Calculated properties

an O vacancy with added S near the interface of amorphous HfO2 on amorphous InGaZn4O7, 0.6 Å into the amorphous InGaZn4O7 from interface 1 / HISS (remark: one site in one model; the passivant doesn't stay bonded at the defect; includes a wider rearrangement of the stack; an unsure charge correction; the same calculation in HSE06 missed its lab check) / transition level above valence band of amorphous InGaZn4O7 (+6/+4): 2.29 eV